Calculations on ordered CdSn0.5Si0.5As2 (space group I-42m) (ε_[100] = +3.6%, uniaxial) with r²SCAN+SOC yield a N(E) within ~0.2 eV of EF of 0.050 states/eV per atom.
Calculations on Hf2AgNi3Al2 (space group P-4m2) with HSE yield a N(E) within ~0.2 eV of EF of 0.477 states/eV per atom.
With HSE, we obtain for L12 Ir3Nb a N(E) within ~0.2 eV of EF of 0.224 states/eV per atom and a mean Fermi speed of 8.662 10⁵ m/s.
Calculations on CoAsTe (space group Pmn21) with r²SCAN+rVV10 yield a N(E) within ~0.2 eV of EF of 0.214 states/eV per atom.
With r²SCAN+D3(BJ)-ATM, we obtain for the scandium palladium copper germanide ScPdCuGe2 (space group I-4m2) (biaxially strained by -1.2% in the (001) plane) a N(E) within ~0.2 eV of EF of 0.340 states/eV per atom, a strain-induced change in total energy of 2.414 meV atom⁻¹ and an average of the two in-plane principal stresses (tension taken as positive) of -2.048 GPa.
Calculations on TaW3Mo4 intermetallic (space group Pmmm) (fixed TaV3Mo4 cell) with GGA-PBEsol (remark: doubtful) yield a N(E) within ~0.2 eV of EF of 0.489 states/eV per atom.
With r²SCAN, we obtain for the tungsten cobalt boride WCo2B4 (space group Immm) a N(E) within ~0.2 eV of EF of 0.226 states/eV per atom.
With r²SCAN, we obtain for ordered ScTe0.5Se0.5 (space group P-6m2) (ε_[0001] = +4.5%, uniaxial) a N(E) within ~0.2 eV of EF of 0.759 states/eV per atom, a mean Fermi speed of 2.980 10⁵ m/s, a polarization-averaged intraband plasma energy of 2.970 eV, a basal-plane Drude plasma energy ħω_p of 2.853 eV, a bare c-axis plasma frequency ωp,c of 3.192 eV and a ρ0λ averaged over transport directions of 19.96 10⁻¹⁶ Ω m².
Calculations on the zirconium niobium aluminum carbide ZrNbAlC (space group P-6m2) with GGA-PBEsol yield a N(E) within ~0.2 eV of EF of 0.382 states/eV per atom, an isotropic shear modulus μ (Hill approximation) of 104.0 GPa, a polycrystalline Young's modulus (Hill) of 256.4 GPa, an elastic constant C11 of 296.5 GPa, an elastic constant C12 of 93.89 GPa and an elastic constant C13 of 99.05 GPa.
With GGA-PBEsol, we obtain for the sodium barium platinum oxide Na2BaPtO4 (space group I-4m2) a N(E) within ~0.2 eV of EF of 1.252 states/eV per atom, an isotropic shear modulus μ (Hill approximation) of 32.26 GPa, a polycrystalline Young's modulus (Hill) of 83.28 GPa, an elastic constant C11 of 147.5 GPa, an elastic constant C12 of 63.68 GPa and an elastic constant C13 of 32.40 GPa.
With r²SCAN+SOC, we obtain for Y2Zn6Sn intermetallic (space group P-3m1) a N(E) within ~0.2 eV of EF of 0.581 states/eV per atom.
With HSE06+D3(BJ), we obtain for ZrV2S5Te (space group P3m1) (fixed V2MoS5Te cell) a N(E) within ~0.2 eV of EF of 0.183 states/eV per atom, a spin polarization near the Fermi level of 4.78 % and a maximum site-projected spin moment of 1.117 Bohr magnetons.
Calculations on Y2Zn2Te (space group P-6m2) with optPBE-vdW yield a N(E) within ~0.2 eV of EF of 0.624 states/eV per atom, a polarization-averaged intraband plasma energy of 2.502 eV, a basal-plane Drude plasma energy ħω_p of 2.748 eV, a bare c-axis plasma frequency ωp,c of 1.920 eV, a ρ0λ averaged over transport directions of 29.69 10⁻¹⁶ Ω m² and a (ρλ)_ab of 26.13 10⁻¹⁶ Ω m².
Calculations on MgTi2Pt3 intermetallic (space group P4/mmm) with HSE yield a N(E) within ~0.2 eV of EF of 0.605 states/eV per atom.
Calculations on TiPdAu intermetallic (space group I4mm) (biaxially strained by -1.5% in the (110) plane) with r²SCAN yield a N(E) within ~0.2 eV of EF of 0.453 states/eV per atom, a mean Fermi speed of 4.114 10⁵ m/s, a strain-induced change in total energy of 8.739 meV atom⁻¹ and an average of the two in-plane principal stresses (tension taken as positive) of -6.125 GPa.
Calculations on the lanthanum iron aluminum carbide La2Fe2Al2C (space group C2/m) (biaxially strained by +1.6% in the (001) plane, cell otherwise fixed) with r²SCAN yield a N(E) within ~0.2 eV of EF of 0.622 states/eV per atom, a strain-induced change in total energy of 5.374 meV atom⁻¹ and an average of the two in-plane principal stresses (tension taken as positive) of 2.684 GPa.
With AM05, we obtain for Co2PdPt5 intermetallic (space group I4/mmm) ([001] axis strained by +2.4%, remaining dimensions unchanged) a N(E) within ~0.2 eV of EF of 1.529 states/eV per atom, a spin polarization near the Fermi level of -50.89 % and a maximum site-projected spin moment of 2.002 Bohr magnetons.
With HSE06+D3(BJ), we obtain for TaWS3Se (space group P3m1) a N(E) within ~0.2 eV of EF of 0.335 states/eV per atom.
With r²SCAN, we obtain for ordered SnHgS0.5TeSe0.5 (space group Pm) a N(E) within ~0.2 eV of EF of 0.306 states/eV per atom.
With LDA, we obtain for the strontium platinum boride SrPt6B2 (space group P6/mmm) a N(E) within ~0.2 eV of EF of 0.278 states/eV per atom.
With GGA-PBEsol, we obtain for gallium antimonide (space group R-3m) a N(E) within ~0.2 eV of EF of 0.045 states/eV per atom.
Calculations on Zr2CSn (space group R-3m) (fixed Ti2CSn cell) with GGA-PBEsol yield a N(E) within ~0.2 eV of EF of 0.365 states/eV per atom, a mean Fermi speed of 5.299 10⁵ m/s, a polarization-averaged intraband plasma energy of 4.956 eV, a basal-plane Drude plasma energy ħω_p of 5.273 eV, a bare c-axis plasma frequency ωp,c of 4.252 eV and a ρ0λ averaged over transport directions of 13.69 10⁻¹⁶ Ω m².
With LDA, we obtain for Ag2Cu2InSn intermetallic (space group I4mm) (fixed Pd2Cu2InSn cell) a N(E) within ~0.2 eV of EF of 0.298 states/eV per atom.
Calculations on the strontium silver gallium germanide SrAg2GaGe (space group Imm2) with r²SCAN-L yield a N(E) within ~0.2 eV of EF of 0.372 states/eV per atom.